Calculated properties

- reaction MoHCp(CO)3(g) + 3/4 chd(g) → Mo(s) + 3/4 C6H6(g) + CpH(g) + 3/8 CH2CHCCH(g) + 3/2 CO2(g), chd: 1,3-cyclohexadiene: ωB97M-V with measured sublimation enthalpies (remark: this method missed its lab check) ΔH(298 K) of reaction -0.72 eV